First-principles data

loss of one H atom from adsorbed CH3CH(CH3)CH2C(CH3)CH3 to the Ru(10-11) surface, leaving CH3CH(CH3)CHC(CH3)CH3* and H* | rev-vdW-DF2 | stretched C-H bond length in the TS geometry (bond breaking) 1.47 angstrom | magnitude of the imaginary vibrational wavenumber at the saddle point, slab kept rigid 626 1/cm | net charge on the adsorbate at the saddle point (Bader partitioning) -0.14 e | ZPE correction to E_a,fwd -0.11 eV
loss of one H atom from adsorbed CH2CHCC to the Mo(111) surface, leaving CHCHCC* and H* | rev-vdW-DF2 | stretched C-H bond length in the TS geometry (bond breaking) 1.72 angstrom | magnitude of the imaginary vibrational wavenumber at the saddle point, slab kept rigid 675 1/cm | net charge on the adsorbate at the saddle point (Bader partitioning) -2.17 e | ZPE correction to E_a,fwd -0.13 eV
loss of one H atom from adsorbed CH3CH2NHCH3 to the Rh(111) surface, leaving CH3CHNHCH3* and H* | rev-vdW-DF2 | stretched C-H bond length in the TS geometry (bond breaking) 1.48 angstrom | magnitude of the imaginary vibrational wavenumber at the saddle point, slab kept rigid 871 1/cm | net charge on the adsorbate at the saddle point (Bader partitioning) 0.14 e | ZPE correction to E_a,fwd -0.16 eV
loss of one H atom from adsorbed N(CH3)3 to the Ni(111) surface, leaving CH3N(CH2)CH3* and H* | rev-vdW-DF2 | stretched C-H bond length in the TS geometry (bond breaking) 1.51 angstrom | magnitude of the imaginary vibrational wavenumber at the saddle point, slab kept rigid 1001 1/cm | net charge on the adsorbate at the saddle point (Bader partitioning) -0.05 e | ZPE correction to E_a,fwd -0.18 eV
the reaction CH2C(CH2)O* + O* → CH2C(CH)O* + OH* on Cu(111) | rev-vdW-DF2 | stretched C-H bond length in the TS geometry (bond breaking) 1.53 angstrom | H–O distance in the transition state, forming bond 1.19 angstrom | magnitude of the imaginary vibrational wavenumber at the saddle point, slab kept rigid 1348 1/cm | net charge on the adsorbate at the saddle point (Bader partitioning) -1.64 e | ZPE correction to E_a,fwd -0.17 eV
Ir(111): cyclo[CH2CH2CH2CH2CH2CH2CH2CH2]* → cyclo[CH2CH2CH2CH2CH2CH2CH2CH]* + H* | rev-vdW-DF2 | stretched C-H bond length in the TS geometry (bond breaking) 1.60 angstrom | magnitude of the imaginary vibrational wavenumber at the saddle point, slab kept rigid 761 1/cm | net charge on the adsorbate at the saddle point (Bader partitioning) 0.12 e | ZPE correction to E_a,fwd -0.14 eV
the reaction CH2NC(CH3)NC* + O* → CHNC(CH3)NC* + OH* on Co(0001) | rev-vdW-DF2 | stretched C-H bond length in the TS geometry (bond breaking) 1.46 angstrom | H–O distance in the transition state, forming bond 1.25 angstrom | magnitude of the imaginary vibrational wavenumber at the saddle point, slab kept rigid 1499 1/cm | net charge on the adsorbate at the saddle point (Bader partitioning) -1.73 e | ZPE correction to E_a,fwd -0.13 eV
dissociation of adsorbed CH3CHC into CH2CHC* and H* on Al-terminated θ-CuAl2(001) | rev-vdW-DF2 | stretched C-H bond length in the TS geometry (bond breaking) 1.66 angstrom | magnitude of the imaginary vibrational wavenumber at the saddle point, slab kept rigid 821 1/cm | net charge on the adsorbate at the saddle point (Bader partitioning) -2.34 e | ZPE correction to E_a,fwd -0.17 eV